Computed values

Crystal & Symmetry & Method & Effective mass of electrons [m_e] & observed \\
\hline
KLiTlCl$_{3}$ & No. 11 & r2SCAN+rVV10 & 1.30 & - \\
Sr$_{3}$Th$_{3}$NpN$_{8}$ & No. 166 & DFT (r2SCAN) & 1.20 & - \\
C$_{10}$H$_{16}$N$_{6}$S & No. 2 & r2SCAN+rVV10 & 13.00 & - \\
C$_{15}$H$_{15}$ClN$_{4}$O$_{4}$ & No. 2 & r2SCAN+rVV10 & 26.00 & - \\
TlUOBr$_{4}$ & No. 12 & r2SCAN+rVV10 & 19.00 & - \\
OsOF$_{5}$ & No. 33 & r2SCAN+rVV10 & 27.00 & - \\
Tl$_{2}$PbP$_{2}$O$_{7}$ & No. 155 & DFT (r2SCAN) & 0.67 & - \\
Ca$_{3}$PbTe$_{4}$ & No. 65 & r2SCAN+rVV10 & 0.42 & - \\
Ba$_{6}$AsP$_{2}$N & No. 14 & r2SCAN+rVV10 & 0.35 & - \\
K$_{2}$Na$_{2}$HgP$_{2}$ & No. 166 & r2SCAN+rVV10 & 0.65 & - \\
Li$_{3}$Ca$_{2}$TaO$_{6}$ & No. 12 & DFT (r2SCAN) & 1.80 & - \\
MgMnO$_{2}$ & No. 166 & r2SCAN+U & 0.35 & - \\
InVSbO6 & C2/c & r2SCAN+U & 3.20 & - \\
PdThTe2 & P3m1 & r2SCAN+rVV10 & 0.77 & - \\
Ba$_{3}$TaAs$_{3}$O & No. 62 & r2SCAN+rVV10 & 0.90 & - \\
K2Ac2Ti3O10 & I4/mmm & DFT (r2SCAN) & 0.70 & - \\
Ca$_{2}$AlTaO$_{6}$ & No. 87 & DFT (r2SCAN) & 1.30 & - \\
ordered Na$_{0.5}$Li$_{1.5}$ZrS$_{3}$ & No. 12 & DFT (r2SCAN) & 0.74 & - \\
CaZnGeO$_{4}$ & No. 63 & DFT (r2SCAN) & 0.35 & - \\
CmH2I & R-3m & r2SCAN+rVV10 & 3.70 & - \\
Rh2O3(III)-type In$_{2}$O$_{3}$ & - & DFT (r2SCAN) & 0.19 & In2O3 (Ia-3): electron mass 0.3 m_e (crystalline) \\
(NH4)2Ge7O15 & C2/c & DFT (r2SCAN) & 0.43 & - \\
LiCu$_{3}$HfS$_{4}$ & No. 215 & DFT (r2SCAN) & 0.81 & - \\
K2Al2As2O7 & P-3m1 & DFT (r2SCAN) & 1.10 & - \\